| Crystal | Space group | System | Theory | Remark | Result |
|---|---|---|---|---|---|
| CCC adsorbed on Al/Ni-terminated NiAl(110) | - | - | optB88-vdW//rev-vdW-DF2 | the same calculation in rev-vdW-DF2 missed its lab check | formation energy ΔE$_{f}$ with respect to gaseous CH$_{4}$ and H$_{2}$ 6.08 eV |
| clean Cu(111) | - | tricarbonyl(trimethylenemethane)ruthenium adsorbed on a full inhibitor layer of pivalic acid (bound by tBuCOOH → C5H9O2* + ½ H2; 3.4 per nm²), simulation cell cross-section 1.48 nm² | optB88-vdW//r2SCAN+rVV10 | not checked against measurements | adsorption energy for molecular (undissociated) adsorption, negative if favourable -0.60 eV |
| SiO2 on Si0.75Ge0.25(001) strained to Si | - | Si atom (bonded to 3 O at 1.63 to 1.65 Å and 1 Si at 2.41 Å; 1.5 Å from the defect's centre; 1.3 Å into the amorphous SiO2 from the interface) at an O vacancy (charge 0; 2.7 Å into the amorphous SiO2 from the interface) in a stack | PBEsol ΔSCF on HSE06 geometries | atoms' shifts narrowly missed their lab check; one small model of the interface; the alloy is an ordered stand-in; the frozen core made Si's shifts 12% too large in test molecules; includes this model's interface dipole | Si 2p core-level shift relative to the mean binding energy inside defect-free Si$_{0.75}$Ge$_{0.25}$ 2.87 eV; ΔE$_{init}$(Si 2p) relative to the mean binding energy inside defect-free Si$_{0.75}$Ge$_{0.25}$ 1.41 eV; Si 2p final-state shift vs. the average peak position in the interior of the pristine Si$_{0.75}$Ge$_{0.25}$ 1.46 eV |
| gas-phase reaction ScCp2(OEt) → ScCp2 + OEt | - | - | ωB97M-V//PBE0-D3(BJ) | not checked against measurements; unsure, as CCSD(T) disagrees | bond dissociation enthalpy (BDE) at 298 K 429.6 kJ/mol; reaction Gibbs free energy at 298 K and 1 bar 371 kJ/mol; reaction Gibbs free energy at 500 K and 1 bar 330 kJ/mol; reaction Gibbs free energy at 700 K and 1 bar 290 kJ/mol |
| anatase TiO2 with 2 Mg for Ti and 4 Ta for Ti in 12 formula units | - | lowest arrangement found, stress-free, space group P-1, the ideal anatase cell's axes a ≤ b | PBEsol on r2SCAN+rVV10 geometries | this method missed its lab check | a-axis high-frequency permittivity ε$_{∞}$ 5.63; b-axis optical permittivity 5.60; ε$_{∞}$ along c 5.18 |
| gaseous HfEt | - | - | PBE0-D3(BJ) | - | total dipole moment 0.16 D; energy of the highest occupied molecular orbital -4.37 eV; theoretical HOMO–LUMO gap 2.88 eV; zero-point energy (ZPE) 161.4 kJ/mol; S° at T = 298 K 323 J/(mol K); ω of the strongest IR band (harmonic) 3033 cm-1 |
| amorphous InGaZnO$_{4}$ | - | O atom (bonded to 3 In and 1 Zn; 3.17 Å from the defect) at an O vacancy holding one H (charge -1; as H on metal; the missing O was bonded to 1 Ga and 3 Zn; nearest metals Zn at 1.8 Å, Zn at 1.9 Å, Zn at 2.0 Å, Ga at 3.0 Å and In at 3.3 Å) | DFT-r2SCAN | not checked against measurements; a learned potential made the glass; it may ionize in a larger cell; metals trap two of the electrons, and in HSE06 such forms are almost never as stable as charge +1; without the cell's charged background, about 0.2 eV higher per unit of positive charge; with the core hole its sign may differ | ΔE$_{B}$(O 1s, initial state) with respect to the pristine-film O average -0.09 eV; initial-state ΔBE(O 1s) vs. the same atom without the defect -0.12 eV |
| dissociative electron capture by gaseous NbOBr$_{2}$ to give NbBr$_{2}$ + O⁻ | - | - | CCSD(T)//ωB97X-D3(BJ) | not checked against measurements; some of this molecule's thresholds have a large triples correction | E$_{th}$ (thermochemical, 0 K) 6.08 eV |
| single Cu adatom on Ta-substituted W(110) (Ta in 1/4 of the top layer) | - | - | DFT-PBEsol | the same calculation in r2SCAN+rVV10 missed its lab check on metal adatoms; the added element's arrangement is assumed | E$_{b}$ of the adatom relative to the free atom (negative = bound) -3.932 eV |
| a-Si$_{4}$O$_{5}$N$_{2}$ | - | one HF molecule, min.-energy site, 1 cell, d(center–nearest atom) = 2.47 Å in pristine glass, min. contact d(H···O) = 1.61 Å | PBE0-D3(BJ) on r2SCAN+rVV10 geometries | not checked against measurements; a learned potential made the glass; for the intact gas, which may also react with the glass | solution energy (relative to the free gas, negative if bound) -0.42 eV |
| the Σ9 (110) twist grain boundary in fcc Rh | - | - | DFT-r2SCAN | - | r$_{void}$,max (void center to nearest nucleus) 2.11 Å |
| Al-site Si at the symmetric tilt grain boundary with (112) boundary plane and [1-10] tilt axis in θ-CuAl$_{2}$ | - | one segregated atom for every 0.83 nm² of boundary | DFT-PBEsol | not checked against measurements | E$_{seg}$,min (from a substitutional site in bulk CuAl$_{2}$, negative if bound) -0.03 eV |
| the reaction IrCl* → Ir* + Cl* on Ir(111) precovered with 16.5 Si per nm² | - | 1.03 nm² cell | rev-vdW-DF2 | this method missed its lab check on clean surfaces' barriers; the surface itself rearranges; the layer has a lower arrangement that the search missed; the saddle has no imaginary mode on a rigid slab; counts from the reactant's rearranged layer; the top may be too high, as its layer is in a higher form than the reactant's; the layer is metastable | reverse activation barrier from the separately adsorbed products 0.99 eV |
| SiCl$_{4}$ on clean Ti(0001) | - | molecular adsorbate, areal density 0.84 nm⁻² | r2SCAN+rVV10 | the slab's magnetism is unchecked; the slab's magnetism is probably much exaggerated; at best metastable, as a reacted form is lower in r2SCAN+rVV10 | shortest Cl-Ti bond length between adsorbate and surface 2.98 Å; largest Si-Cl bond length change, adsorbed minus free molecule 0.018 Å |
| reaction Al(C2H5)(Cp)* → Al(Cp)* + C2H5* on Al-terminated Al3Ta(110) | - | - | harmonic transition-state theory on RPBE//rev-vdW-DF2 | no saddle was found on the path | log10 of the forward rate constant in s⁻¹ at 200 °C 11.4; log10 of the forward rate constant in s⁻¹ at 300 °C 11.8; log10 of the forward rate constant in s⁻¹ at 400 °C 12.0; log10 of the reverse rate constant in s⁻¹ at 300 °C, per site at unit coverages 11.5 |
| Si2N2O | Cmc21 | Ti on Si's site, charge -2, spin 1, about C1 symmetry, nucleus: Ti with 1 O at 1.91 Å and 3 N at 2.05 to 2.08 Å, part of the defect and with the most spin | DFT-HSE06 | transition-metal guests' couplings missed their lab check; this charge is never the stable one; the ground state is unsure; much of the isotropic part may be the PAW potential's error; the orbital term is left out, and may be large | isotropic part of the ⁴⁷Ti hyperfine tensor 32.8 MHz |
| amorphous MoO3 with 4.1 OH per nm² (a model of molybdenum's native oxide) | - | reaction O-H* + Mo(NtBu)2(NMe2)2 → O-Mo(NtBu)2(NMe2)* + HNMe2 (Mo(NtBu)2(NMe2)2 = bis(tert-butylimido)bis(dimethylamido)molybdenum), 1.46 nm² cell, gas at 10 Pa | transition-state theory on HSE06-D3(BJ)//r2SCAN+rVV10 | not checked against measurements; an upper limit; one patch of a glass that a learned potential made | Arrhenius activation energy for desorption of the gaseous product at 250 °C 0.63 eV; lg(k$_{des}$/s⁻¹) for gaseous product desorption, T = 250 °C 11.3 |
| Hf$_{0.5}$Zr$_{0.5}$O$_{2}$ (polar orthorhombic, No. 29) doped with La and Ta on 3.12% and 3.12% of the cation sites respectively | - | stress-free, single Hf$_{15}$Zr$_{15}$LaTaO$_{64}$ special quasirandom structure, collective polarization reversal through the Pbcm intermediate with oxygen crossing the cation planes | DFT-PBEsol | not checked against measurements | ferroelectric switching barrier 145.8 meV per formula unit; energy of the polarization-reversed state with respect to the starting state, for a fixed dopant arrangement 0.8 meV per formula unit; spontaneous polarization P$_{s}$ (half the switched charge along c) 67.3 μC cm⁻² |
| gaseous Ta(NtBu)(OH) | - | name: (tert-butylimido)(hydroxo)tantalum | ωB97M-V without VV10//ωB97X-D3(BJ) | not checked against measurements; spin-contaminated | static isotropic electronic polarizability α$_{iso}$ 19.6 Å^3 |
| Al_i in amorphous HfSiO$_{4}$ | - | q = +1, average of the lowest-energy sites of the cells | DFT-r2SCAN | this method missed its lab check; a learned potential made the glass | shortest interatomic distance from Al 1.76 Å |
| monoclinic P21/c HfO$_{2}$ with 6.25% cation-site Ba doping and 3.12% of O sites vacant for charge compensation | - | relaxed lattice parameters and positions (zero stress), one Hf$_{30}$Ba$_{2}$O$_{62}$ SQS, no configurational averaging | DFT-PBEsol | not checked against measurements | average ion-clamped dielectric constant ε$_{∞}$ 4.88 |
| Si(100)-(2×1):Cl with Cl–Si–Si–Cl dimers | - | C atom (bonded to 3 H and N; one of 2 alike) of intact adsorbed 1,3-dimethylimidazol-2-ylidene, coverage = 0.85/nm2 | r2SCAN+rVV10 | a bond of the surface opens | minimum C–H bond length 1.08 Å; largest bonded C–H distance 1.09 Å; internuclear distance of the carbon-nitrogen bond 1.44 Å; z − z(top heavy atom of the adsorbate-free surface) -0.5 Å |
| Ru(0001) slab with an ordered (2×2) overlayer of O adatoms in threefold hcp positions (¼ monolayer) | - | N atom (bonded to 2 C, and to Ru of the surface) of intact adsorbed imidazole, coverage = 0.99/nm2 | PBEsol ΔSCF on r2SCAN+rVV10 geometries | not checked against measurements | core-level N 1s binding-energy shift (relative to N bonded to 2 C in gaseous imidazole, after adding the adsorbate-free surface's work function) 0.42 eV |
| one Ta atom on free-standing monolayer 1T-PtSe2 with one Pt vacancy | - | - | HSE06+rVV10 on r2SCAN+rVV10 geometries | the same calculation in r2SCAN+rVV10 missed its lab check; may not be converged; the atom pulls one of the sheet's from its place | transition-state energy for penetration relative to the free atom -8.64 eV |
| amorphous In-Ga-Zn oxide (In:Ga:Zn = 3:1:1) | - | O atom (bonded to 3 In and 1 Ga at 1.95 to 2.25 Å), defect-free, quenched sample 4 | DFT-r2SCAN | such values missed their lab check; a learned potential made the glass | ¹⁷O quadrupolar coupling constant C_Q 2.53 MHz; electric field gradient asymmetry parameter 0.48 |
| monoclinic (P21/c) ZrO2 with Mg on 6.25% of the cation sites and compensating vacancies on 3.12% of the O sites | - | clamped to the polar phase's (001) plane at -2% biaxial strain, in its own lowest orientation, one quasi-random Zr30Mg2O62 cell | r2SCAN+rVV10 | not checked against measurements | ⟨ε^S⟩, static relative permittivity 18.2; static κ normal to the film at fixed strain, long axis out-of-plane, 2-fold axis in-plane 16.1; average ion-clamped dielectric constant ε$_{∞}$ 4.74; smallest principal value of ε$_{r}$^S (static) 16.0; intermediate principal static κ at fixed strain 19.0; highest principal static k value at fixed strain 19.6 |
| Σ3 (110) twist grain boundary in bcc Mo | - | - | DFT-r2SCAN | not checked against measurements | work of separation 5.40 J m-2 |
| TiAlN$_{2}$ (titanium aluminum nitride) | I4$_{1}$/amd | Si dopant on a Ti site (Si$_{\mathrm{Ti}}$), chemically ordered alloy | optB86b-vdW on r2SCAN geometries | not checked against measurements | heat of solution of silicon (references: bulk Si and bulk Ti) 3.18 eV |
| Si surface vacancy on CrB-structured LuSi(110) with Si termination | - | unreconstructed surface, lowest-energy termination | DFT-PBEsol | the same calculation in r2SCAN missed its lab check on pure metals' adatoms; a lower path may exist; uses lower magnetic states in which it wasn't relaxed | migration barrier along [001] 0.87 eV; diffusion activation energy parallel to [001], including the defect formation energy, for the stoichiometric crystal at 300 °C 1.32 eV; E$_{m⊥}$, migration barrier perpendicular to the [001] direction 2.23 eV; Arrhenius activation energy for diffusion (formation + migration) at right angles to [001], stoichiometric material at 300 °C 2.68 eV |
| amorphous SiO$_{2}$ with a methylated surface, used as a model of SiOCH, having 2.8 Si-CH$_{3}$ and 1.4 OH per square nanometer | - | benzenethiol adsorbed, simulation cell cross-section 1.45 nm² | r2SCAN+rVV10 | one patch of a glass that a learned potential made; the slab may have a lower form | Δμ per cell on adsorption (positive for positive end outward) -0.06 e Å; zero-point vibrational energy correction to E$_{ads}$ 0.03 eV; harmonic adsorption entropy at 250 °C and 1 bar -170 J/(mol K) |
| Ba-doped antipolar orthorhombic Pbca HfO$_{2}$ with 3.12% Ba on the cation sites and 1.56% charge-compensating O vacancies on the O sites | - | epitaxially strained to the (001) plane of the polar phase at -3% biaxial strain, in its own lowest-energy orientation, single Hf$_{31}$BaO$_{63}$ SQS | r2SCAN+rVV10 | not checked against measurements | energy referenced to the polar Pca21 film -93.0 meV per formula unit |
| the aqueous cleavage of the Si-O bond of Si(OH)2F-OSiH3 (a cluster model of SiO2) by water (helped by NH3) | - | 3 further explicit waters, etchant at 1 mol/L, associative path | ωB97M-V/SMD//B3LYP-D4 | this method missed its lab check | maximum Gibbs energy rise from the reactants or any minimum to a later transition state at 25 °C 45.1 kJ/mol; decadic logarithm of the Eyring–Polanyi rate per bond in s⁻¹ at 25 °C with etchant at 1 mol dm⁻³ 4.9; decimal logarithm of the second-order Eyring rate coefficient per bond in dm³ mol⁻¹ s⁻¹ at 25 °C and infinite dilution 4.9 |